Computed values

With DFT (r2SCAN), we obtain for perovskite GeMgO3 [Pnma, #62] an ε_inf of 3.71, a lowest zone-centre optical mode frequency of -33 1/cm and a highest phonon frequency at Γ with the non-analytical term correction of 811 1/cm.
Calculations on rhombohedral ordered Cs0.5Rb0.5NbO3 [R3m, #160] with hybrid DFT (HSE06) yield a computed energy gap of 4.36 eV.